Calculated properties

crystal  space group  method  intensity reflection coefficient at 450 nm [%]  intensity reflection coefficient at 550 nm [%]  intensity reflection coefficient at 633 nm [%]  intensity reflection coefficient at 650 nm [%]
Hf3C2  #70  r2SCAN  41  45  47  47
Ir3Ni  #12  r2SCAN  71  75  76  76
AuCu2Y3  #164  r2SCAN  29  35  52  57
CoScSi3  #65  r2SCAN  46  46  44  44
Cu8Ge2As  #71  r2SCAN  51  40  41  44
ordered Hf0.25Zr0.75W2  #160  r2SCAN  61  59  58  58
SnTiSe  #129  r2SCAN  54  51  49  48
Y4PSe3  I4/mmm  r2SCAN  12  15  60  65
Sn2ZnNiLa  #129  r2SCAN  51  49  53  53
RuAcSiH  #129  r2SCAN  34  44  37  36
Pt9Nb2Sc  #123  r2SCAN  61  59  58  57
Al2GaZn9  #123  r2SCAN  78  74  92  94
Rb3Pb2CeS6  C2/m  r2SCAN+rVV10  20  19  22  21
AuSn4  I41/a  r2SCAN  76  77  78  78
BiLa3NTe  #11  r2SCAN+rVV10  31  31  30  30
LaCo4Cu  P-6m2  r2SCAN  53  59  60  61
Ni3As  #63  r2SCAN  50  58  60  60
ZnAu11Ba  #12  r2SCAN  49  61  71  72
InZr2ScC  #123  r2SCAN  60  51  47  46
PuICl  #156  r2SCAN+rVV10  11  10  12  13
Al2ZnPd9  #123  r2SCAN  61  66  61  60
Ga2Pd5Ge  #55  r2SCAN  48  55  57  56
Ba3Pd8Au  R3m  r2SCAN  48  49  47  47
InZn2Au2Sr  #164  r2SCAN  64  72  68  68